Simulation summary

Q: What does HSE06 give for F-decorated O vacancy near the interface of amorphous SiO2 on amorphous InGaZnO4 (z = 3.1 Å into amorphous InGaZnO4, with z = 0 at interface 2) (remark: one site in one model)?
A: The total spin magnetization in charge state +1 is 0.00 Bohr magnetons, the nearest-neighbour distance of the F atom (F–Zn), q = +1 is 2.052 Å and the IAO charge on the fluorine atom (q = +1) is -0.61 e.

Task: estimate the HSE06 result for a C vacancy near the interface of SiO2 on 4H-SiC(11-20) (2.2 Å into the 4H-SiC from interface 2, at a site bonded to 4 Si) (remark: one site in one model; the defect moves or rebonds away from this site; a charge may be bound only by the small cell).
Answer: total spin magnetization in charge state -1 1 Bohr magnetons, R_min(Si-Si) across the vacancy (charge -1) 3.09 Å and largest atomic Hirshfeld spin population, on Si, charge state -1 0.07 Bohr magnetons